Compound & Space group & Functional & Remark & Energy of mixing from AlN and InN in the Fm-3m structure [meV/atom] \\
\hline
ordered Al$_{0.5}$In$_{0.5}$N & P4/mmm, tetragonal & PBE & doubtful: it includes the strain energy of another functional's geometry & 314.8 \\